DFT results

We ran r2SCAN+rVV10 with HSE06 band edges on the Al (111)/MgO (110) interface and found that its electron barrier is 2.19 eV.
We ran r2SCAN+rVV10 with HSE06 band edges on F-43m InSb(110) on I-42d AgInTe2(110) (remark: not checked against measurements) and found that its valence offset (film less substrate) is 0.44 eV and its conduction offset (film less substrate) is -0.26 eV.
We ran r2SCAN+rVV10 with HSE06 band edges on AlGa3N4 (010) [wurtzite (11-20)] covered by LaRh2 (100) (remark: this method failed a lab check: a barrier's change between two metals on one substrate) and found that its electron barrier is 1.68 eV and its hole barrier is 2.06 eV.
We ran r2SCAN+rVV10 on the Ga (010)/diamond-structured C (001) interface and found that its spacing is 1.76 Å.
We ran HSE06+SOC on Cd0.75Mg0.25S/Hg0.1875Cd0.8125S on InP(110) and found that its electron barrier from the first layer into the second is -0.500 eV, its hole barrier from the first layer into the second is -0.268 eV, its computed first layer's gap is 2.492 eV and its computed second layer's gap is 1.725 eV.
When R32 Ni3Se2(10-11) on Pnma Sb2S3(100) is calculated with r2SCAN+rVV10 with HSE06 band edges (remark: this method failed a lab check: a barrier's change between two metals on one substrate), the electron barrier is 0.53 eV and the hole barrier is 1.26 eV.
We ran r2SCAN+rVV10 on the Ti (0001)/YF3 (001) interface (remark: this method failed a lab check: a work of adhesion's change between two substrates) and found that its work of separation is 1.47 J/m², its work of adhesion (at most twice the metal's surface energy) is 1.47 J/m² and its contact angle is 113 degrees.
We ran r2SCAN+rVV10 on β-MoTe2 (001)/Sr4P2O (001) (remark: this method failed a lab check: work of separation) and found that its work of separation is 0.56 J/m².